First-principles data

gaseous MoCpH, name: (cyclopentadienyl)hydridomolybdenum by ωB97M-V without VV10//ωB97X-D3(BJ) (remark: a ground state's spin is unsure) → μ 2.61 D